Ta3Nb2Mo in Cmmm
functional: AM05
remark: doubtful: it includes the strain energy of another functional's geometry
energy of mixing from Nb5Mo and Ta5Mo in the Cmmm structure: -15.73 meV/atom